V4Ni2O13 (space group #2)
functional: r²SCAN+U
energy of formation: -1.88 eV/atom

Rh3Tl2S2 (space group R-3m)
functional: r2SCAN meta-GGA
energy of formation: -0.41 eV/atom

BeCr2O7 (space group P42/m), no spin
functional: r²SCAN+U
energy of formation: -1.80 eV/atom

MoMnY2O6 (space group #14)
functional: r²SCAN+U
energy of formation: -2.99 eV/atom

Cs2SbBr5 (space group #107)
functional: r²SCAN+rVV10
energy of formation: -1.41 eV/atom
observed: Cs2SbBr5 (phase not stated): formation enthalpy -264.5 kcal/mol (298 K)

MgH2 (space group #227)
functional: r2SCAN meta-GGA
energy of formation: 0.75 eV/atom
observed: MgH2 (P42/mnm): formation enthalpy -75.3 kJ/mol (298.15 K)

antiperovskite Mg3AsN (space group Pm-3m)
functional: r²SCAN+rVV10
energy of formation: -0.92 eV/atom

KTe3 (space group Cmcm)
functional: rev-vdW-DF2
energy of formation: -0.38 eV/atom

CdPd2Gd2 (space group #127)
functional: r2SCAN meta-GGA
energy of formation: -0.77 eV/atom

Cu2Bi2Ba4O9 (space group #47)
functional: r2SCAN meta-GGA
energy of formation: -1.79 eV/atom

Ti9N (space group #162)
functional: r2SCAN meta-GGA
energy of formation: -0.40 eV/atom

SnPdMnLi (space group #216)
functional: r2SCAN meta-GGA
energy of formation: -0.49 eV/atom

Zr3Co4NiB2 (space group P4/mbm)
functional: r2SCAN meta-GGA
energy of formation: -0.43 eV/atom

LiB3O5 (space group #36)
functional: r2SCAN meta-GGA
energy of formation: -2.48 eV/atom
observed: Li2B6O10 (Pna21): formation enthalpy -1113.7 kcal/mol (polycrystal, 298 K, solution calorimetry)

cubic Laves phase Co2Lu
functional: r2SCAN meta-GGA
energy of formation: -0.20 eV/atom

CaMoO6Se (space group #143)
functional: r²SCAN+U
energy of formation: -1.99 eV/atom

LuCa2F7 (space group #2)
functional: r2SCAN meta-GGA
energy of formation: -4.26 eV/atom

Al2MgSe4 (space group #166)
functional: r²SCAN+rVV10
energy of formation: -1.13 eV/atom

bcc Cr
functional: DFT (PBE)
energy of formation: 0.00 eV/atom

PaCl4 (space group I41/amd)
functional: r²SCAN+rVV10
energy of formation: -2.29 eV/atom
observed: formation enthalpy -1043.1 kJ/mol (298 K)

Ba2NaTe3 (space group #12)
functional: r²SCAN+rVV10
energy of formation: -1.53 eV/atom

Ni2LaO4 (space group #88)
functional: DFT (PBE)
energy of formation: -1.78 eV/atom

GaEuBS4 (space group #3)
functional: r2SCAN meta-GGA
energy of formation: -1.07 eV/atom

Eu5SiO4Cl6 (space group #15)
functional: r2SCAN meta-GGA
energy of formation: -2.98 eV/atom